First-principles data

We ran PBE+D3(BJ) on TiSnS₂Se₂ (space group Pm) and found that its cell volume per atom is 21.9 Å^3/atom.
We ran PET-MAD-S 1.6+D3(BJ) (machine-learned potential) on In2SeS (space group P3m1) and found that its cell volume per atom is 27.7 Å^3/atom.